Computed values

Sn2Sb2SeTe4 (Cm); DFT (PBEsol); unit-cell parameter a: 13.53 Å; unit-cell parameter b: 6.113 Å; c lattice constant: 9.594 Å; theoretical density: 6.278 g/cc; ⟨d<sub>NN</sub>⟩: 2.915 Å; ∠(a, c) of the conventional cell: 134.5 degrees
GeSi<sub>3</sub>C<sub>3</sub>Sn (#156), neutral tin antisite on the germanium site (Sn<sub>Ge</sub>), 32-site supercell, all Δμ = 0 relative to the elemental phases; DFT (PBEsol); E<sub>f</sub>: 0.66 eV
LaTaO<sub>4</sub> (#12), (110) facet, d<sub>slab</sub> = 7.7 Å; DFT (PBEsol); ionization potential (IP): 6.20 eV
PdNiSi2 (Pmc21); DFT (r2SCAN); N(E) within ~0.4 eV of E<sub>F</sub>: 0.268 states/eV per atom
ordered Mg<sub>0.125</sub>Cd<sub>0.125</sub>Zn<sub>0.75</sub>O (#8); DFT (r2SCAN); volume per atom: 12.4 A^3/atom
ordered Hf<sub>0.5</sub>Ti<sub>0.5</sub>O<sub>2</sub> (#119), (100) facet, d<sub>slab</sub> = 3.9 Å; DFT (PBE) (remark: doubtful: it includes the strain energy of another functional's geometry); surface energy γ: 0.61 J/m2
ordered Hf<sub>0.5</sub>Zr<sub>0.5</sub>Si (#11), (100) facet, d<sub>slab</sub> = 10.6 Å; DFT (r2SCAN); theoretical band-gap energy: 0.00 eV
Zn2Ge2As3P (C2); DFT (PBE); isotropic shear modulus μ (Hill approximation): 40.05 GPa; aggregate Young's modulus Y (VRH): 99.13 GPa; frequency of the highest optical mode at Γ in the computed cell: 337.9 cm^-1; energy relative to the composition-weighted average of ZnGeP<sub>2</sub> and ZnGeAs<sub>2</sub> in their I-42d forms: 3.430 meV atom⁻¹; Poisson's ratio (Voigt–Reuss–Hill average): 0.238; polycrystalline longitudinal sound velocity: 4.889 km s⁻¹
ordered Ga<sub>0.6</sub>Al<sub>0.4</sub>P<sub>0.2</sub>As<sub>0.8</sub> (#160), (11-20) facet, d<sub>slab</sub> = 6.0 Å; DFT (PBE); ⟨d<sub>NN</sub>⟩: 2.439 Å; distance between the top and bottom atomic planes of the slab: 4.561 Å; shortest interatomic distance: 2.339 Å
ordered PtS<sub>0.5</sub>SeTe<sub>0.5</sub> (#156), tellurium-site chlorine (Cl<sub>Te</sub>), 11.1% Cl substitution; PBE+D3(BJ) (remark: doubtful); N(E) within ~0.4 eV of E<sub>F</sub>: 0.300 states/eV per atom
ordered AlP<sub>0.25</sub>As<sub>0.75</sub> (#8); r2SCAN+D3(BJ); volume per atom: 22.0 A^3/atom
type-VIII clathrate Si, gallium at a substitutional site (Ga<sub>Si</sub>) (site 2 of 4), 1 out of 46; SCC-DFTB (tight binding); theoretical largest energy gap near the Fermi level: 2.293 eV; theoretical energy gap between occupied and unoccupied states: 0.000 eV; vs experiment: undoped Si (α): band gap = 1.1 eV